Mg and Ti co-doped wurtzite Al0.67Sc0.33N (4.17% and 4.17% of cation sites, respectively), stress-free, one quasi-random Al28Sc16Ti2Mg2N48 cell / r2SCAN+rVV10 / unit-cell volume per cation site: 23.31 Å³ / ratio of lattice constants c/a: 1.517 / mean wurtzite internal parameter u: 0.3976
4H-SiC [P63mc], W on Si's site, on the quasi-cubic site of Si, net spin 0 μB at charge +2 and 1 μB at charge +1 / DD-r2SCAN (remark: such values missed their lab check) / free-to-bound emission linewidth at 0 K (electron capture in charge state +2): 0.39 eV / emission linewidth at 0 K for hole capture by the +1 charge state: 0.39 eV
gas-phase reaction In(OH) → In + OH / PBE0-D3(BJ) (remark: not checked against measurements; spin-orbit coupling is treated only roughly) / BDE at 298 K: 379.3 kJ/mol / reaction entropy ΔSr (298 K, 1 bar): 102 J/(mol K)
zinc-blende Ge0.5Si0.5 [F-43m, no. 216], point defect Fe_Si / r2SCAN (remark: this charge state isn't settled) / closest iron–germanium distance, charge state -1: 2.35 Å / Fe off-site displacement, q = -1: 0.02 Å / closest iron–germanium distance, charge state -2: 2.34 Å / Fe off-site displacement, q = -2: 0.09 Å
the reaction (CH3)2NNH2* + O* → CH3N(CH2)NH2* + OH* on Ru(0001) / harmonic transition-state theory on rev-vdW-DF2 (remark: this method missed its lab check on barriers) / lg(kf/s⁻¹) at 200 °C, site-normalised, unit coverages: -0.7 / lg(kf/s⁻¹) at 300 °C, site-normalised, unit coverages: 1.6 / lg(kf/s⁻¹) at 400 °C, site-normalised, unit coverages: 3.2 / log10 of the reverse reaction rate per site in s⁻¹ at unit coverages and 300 °C: 3.3
Si(100)-(2×1), with one Cl on each dimer atom, recoil ejection of Cl from the surface, kick along the outward normal to the Cl atom, which has 1 Cl-Si bond to the surface and is outermost, 1.18 nm² cell at 0 K / HSE06 on r2SCAN geometries (remark: the same calculation in r2SCAN missed its lab check on differences between elements' cohesive energies) / unrelaxed removal energy of neutral Cl (all atoms fixed): 4.06 eV
amorphous InGaZnO_x (In/Ga/Zn molar ratio 10/1/1), O atom (neighbours Zn at 1.93 Å (which has 4 O), In at 2.05 Å (5 O), In at 2.08 Å (6 O)), defect-free, quenched sample 1, 1 eV broadening, energy scale calibrated to ZnO's measured peak / r2SCAN with half a core hole (remark: not checked against measurements; a learned potential made the glass) / cross section at the 1st of 3 maxima in the O K-edge NEXAFS spectrum: 1.04 Mb / O K-edge XAS intensity at the top of peak 2 of 3 (as a cross section): 0.77 Mb / oxygen K-edge X-ray absorption cross section at peak 3 of 3: 0.94 Mb
w-ZnO:Mg with Mg at 33.3% of cation sites, (0001) film at 0% biaxial strain, one quasi-random Zn32Mg16O48 cell, single domain / r2SCAN (remark: not checked against measurements) / stiffness tensor element c11: 207 GPa / stiffness tensor element c12: 119 GPa / stiffness tensor element c13: 106 GPa / stiffness tensor element c33: 197 GPa / stiffness tensor element c44: 44 GPa